compound	space group	system	functional	remark	magnetization M [μB/atom]	experiment
monoclinic CsTe<sub>2</sub>V	C2/c, no. 15	-	optPBE-vdW	-	0.50	-
tetragonal AlFeLa<sub>2</sub>O<sub>6</sub>	I4/m, no. 87	+3% biaxial strain in the (001) plane, other dimensions held	r2SCAN+rVV10	not the ground state	0.50	-
tetragonal HfNi<sub>2</sub>Pt	P4/mmm, no. 123	on the lattice of HfPtPd2	r²SCAN	-	0.00	-
hexagonal Fe<sub>3</sub>GaPb<sub>2</sub>	P6/mmm, no. 191	-	LAK	-	0.00	-
monoclinic Ba<sub>2</sub>CuNiO<sub>4</sub>	C2/m, no. 12	-	r2SCAN+rVV10	-	0.12	-
rhombohedral MoNi<sub>4</sub>	R-3m, no. 166	-	PBEsol+SOC	-	0.33	-
V3S2Se4	P-3m1	-	r2SCAN+D3(BJ)	-	0.35	-
tetragonal Al<sub>6</sub>MnReRh<sub>4</sub>	I4/mmm, no. 139	-	HSE	-	0.30	-
hexagonal CoMoN<sub>2</sub>	P6<sub>3</sub>mc, no. 186	-	GGA-PBEsol	-	0.21	-
orthorhombic AlFe<sub>6</sub>GaGe<sub>4</sub>	Immm, no. 71	-	HISS	-	1.28	-
orthorhombic Fe<sub>6</sub>Ge<sub>2</sub>Ni<sub>3</sub>Si	Imm2, no. 44	-	vdW-DF2	-	1.25	-
tetragonal CGdSn	P4/nmm, no. 129	-	GGA-PBEsol	-	2.25	-
Sc2CuO4	P4/ncc	-	HISS	not the ground state	0.14	-
hexagonal InMn	P6/mmm, no. 191	-1% uniaxial strain along [11-20]	optB86b-vdW	-	1.52	-
cubic AlMnNi<sub>2</sub>	Fm-3m, no. 225	-	AM05	-	1.01	-
hexagonal BiS<sub>2</sub>Ti	P-6m2, no. 187	+3.6% shear strain between [11-20] and [0001]	r²SCAN	-	0.23	-
tetragonal ErFe2Si2	I4/mmm, No. 139	+1% biaxial strain in the (001) plane	rev-vdW-DF2+U	-	0.58	-
FePt2Ni	P4/mmm	-	GGA-PBEsol	-	1.17	-
L12 PtNi3	Pm-3m	-2% biaxial strain in the (110) plane	r²SCAN	-	0.70	unstrained PtNi3 (Cu3Au type, Pm-3m): saturation moment per atom = 0.415 μB (0 K, ordered state)
cubic CrIr<sub>3</sub>	Pm-3m, no. 221	-	LDA	-	0.25	-
CuAu-I-type MnPt	-	+1.6% uniaxial strain along [001]	r²SCAN	-	0.00	-
MnTiF6	Fm-3m	-	WC	-	0.62	-
trigonal CuF<sub>6</sub>LiSr	P312, no. 149	+0.75% uniaxial strain along [1-100]	r2SCAN+D4	-	0.22	-
orthorhombic BiFe<sub>2</sub>O<sub>8</sub>Sb	Immm, no. 71	+1.6% uniaxial strain along [100]	LDA	-	0.00	-
TiNbMo2O6	R3	-	WC	-	0.17	-
triclinic AgF<sub>6</sub>Ti	P-1, no. 2	+1.5% biaxial strain in the (001) plane	MVS	-	0.12	-
tetragonal AlCoGe	P4/nmm, no. 129	-	r2SCAN+rVV10	-	0.19	-
tetragonal InNdOSe<sub>2</sub>	P4/nmm, no. 129	at 3 GPa	BEEF-vdW	-	0.60	-
rhombohedral VS<sub>2</sub> (vanadium(IV) sulfide)	R3m, no. 160	-1.2% uniaxial strain along [1-100]	HISS	-	0.33	-
trigonal BaFeO<sub>6</sub>S	P312, no. 149	-	PBEsol+SOC	-	0.22	-
CuSiO3	Pmma	+3% uniaxial strain along [010]	r2SCAN+D3(BJ)	not the ground state	0.20	-
tetragonal CoFe<sub>2</sub>Ni<sub>2</sub>Pt	P4mm, no. 99	-	mTASK	-	1.68	-